[GGA-PBEsol] InCa5Si2 in Fmmm, orthorhombic, neutral silicon interstitial, 32-atom supercell: density of electronic states g(E) within roughly 0.4 eV on either side of the Fermi level = 0.564 states/eV per atom
[HISS] Rh7Ba3B2 in C2/m, monoclinic: density of electronic states g(E) within roughly 0.4 eV on either side of the Fermi level = 0.412 states/eV per atom
[GGA-PBEsol] CoFe in P-6m2, neutral Fe vacancy, 36-atom cell (remark: doubtful: it relaxed to a cell whose proportions differ from the given one's by over 8%): density of electronic states g(E) within roughly 0.4 eV on either side of the Fermi level = 1.558 states/eV per atom, spin polarization around the Fermi energy = 15.57 %, net magnetic moment of the simulation cell (spin only) = 16.2 μB, largest single-site spin moment (m_max) = 1.595 μB
[GGA-PBEsol] Sn3AlAu4Sr2 in P-4m2, tetragonal, strontium-site lanthanum, 1/6 substitution: density of electronic states g(E) within roughly 0.4 eV on either side of the Fermi level = 0.380 states/eV per atom
[WC+SOC] GaTi2N MAX phase, titanium-site indium, 25% In substitution: density of electronic states g(E) within roughly 0.4 eV on either side of the Fermi level = 0.409 states/eV per atom
[r2SCAN+rVV10] Ni3Co3WTa in Amm2, orthorhombic: density of electronic states g(E) within roughly 0.4 eV on either side of the Fermi level = 0.673 states/eV per atom
[HSE] Sr4Fe4O11 in Cmmm, F substituting for O (site 1 of 3), 1 in 22 (remark: not the ground state): density of electronic states g(E) within roughly 0.4 eV on either side of the Fermi level = 0.004 states/eV per atom, net magnetic moment of the simulation cell (spin only) = 35 μB, largest single-site spin moment (m_max) = 4.093 μB
[LAK] C15 NbCr2 in Fd-3m, Na substituting for Nb, 1 in 8: density of electronic states g(E) within roughly 0.4 eV on either side of the Fermi level = 0.704 states/eV per atom
[r²SCAN] Hf6NO in R-3, neutral N vacancy, 32-atom cell: density of electronic states g(E) within roughly 0.4 eV on either side of the Fermi level = 0.465 states/eV per atom
[optPBE-vdW] InV3C2 in P63/mmc, hexagonal, neutral indium vacancy, 48-atom supercell: density of electronic states g(E) within roughly 0.4 eV on either side of the Fermi level = 0.669 states/eV per atom
[rev-vdW-DF2] Rh2V3Ta3 in R32, rhombohedral (remark: doubtful: the average over energy may be far from the value at the Fermi level itself, and can even change the other way): density of electronic states g(E) within roughly 0.4 eV on either side of the Fermi level = 0.898 states/eV per atom
[r²SCAN] IrV3 in Fm-3m, cubic: density of electronic states g(E) within roughly 0.4 eV on either side of the Fermi level = 0.719 states/eV per atom
[HSE] CuRuO4 in Pnc2, orthorhombic, neutral copper on the ruthenium site, 24-atom supercell: density of electronic states g(E) within roughly 0.4 eV on either side of the Fermi level = 0.370 states/eV per atom
[HSE] Ga5Co4Ca2Ge in Cm, monoclinic, small pair separation: density of electronic states g(E) within roughly 0.4 eV on either side of the Fermi level = 0.377 states/eV per atom
[MVS] Rh4SrSi3 in P4/mmm, tetragonal: density of electronic states g(E) within roughly 0.4 eV on either side of the Fermi level = 0.348 states/eV per atom
[GGA-PBEsol] Sr2Mg2Zn3CuSi4 in Cm: density of electronic states g(E) within roughly 0.4 eV on either side of the Fermi level = 0.281 states/eV per atom, SrMgZn2Si2–SrMgCu2Si2 mixing energy (P-3m1 endmembers as reference) = -0.006 meV atom⁻¹
[r²SCAN] Mg5PtZn4 in P4/mmm, Li substituting for Mg (next to 6 Mg and 8 Zn), 1 in 20 (remark: doubtful): density of electronic states g(E) within roughly 0.4 eV on either side of the Fermi level = 0.252 states/eV per atom
[v2-sregTM] HfPd9Zn2 in P4/mmm, Au substituting for Pd (site 3 of 4), 1 in 18: density of electronic states g(E) within roughly 0.4 eV on either side of the Fermi level = 0.736 states/eV per atom
[r²SCAN] NiPdHf3Si3 in Amm2, orthorhombic, neutral silicon on the palladium site, 48-atom supercell: density of electronic states g(E) within roughly 0.4 eV on either side of the Fermi level = 0.393 states/eV per atom
[GGA-PBEsol] GaZn2 in I4/mmm, tetragonal, neutral nitrogen interstitial, 27-atom supercell: density of electronic states g(E) within roughly 0.4 eV on either side of the Fermi level = 0.266 states/eV per atom
[GGA-PBEsol] La2BiO2 in I4/mmm: density of electronic states g(E) within roughly 0.4 eV on either side of the Fermi level = 0.161 states/eV per atom
[HSE12s] PtCu3 in Pm-3m, Bi substituting for Pt, 1 in 8: density of electronic states g(E) within roughly 0.4 eV on either side of the Fermi level = 0.199 states/eV per atom
[vdW-DF2] V2ZrHf2Se10 in C2/m, monoclinic, selenium-site phosphorus (next to 2 Hf and 1 V), 5% P substitution (remark: doubtful: the cells may differ in a second way, such as a distortion that only some of them made, so their differences needn't come from the stated change): density of electronic states g(E) within roughly 0.4 eV on either side of the Fermi level = 0.410 states/eV per atom, spin polarization around the Fermi energy = 58.66 %, net magnetic moment of the simulation cell (spin only) = 3.656 μB
[r²SCAN] 4H-niobium diselenide in P-6m2, hexagonal, niobium-site cadmium (site 3 of 3), 1/12 substitution: density of electronic states g(E) within roughly 0.4 eV on either side of the Fermi level = 0.659 states/eV per atom